DFT results

bare TiN(100), reaction SiH3(NSi2H6) → SiH2(NSi2H6)* + H*, 1.16 nm² cell
functional: r2SCAN+rVV10
remark: this method missed its lab check on barriers
activation energy E_a referenced to the adsorbed state: 1.03 eV
energy of the transition state with respect to the separated reactants: -0.88 eV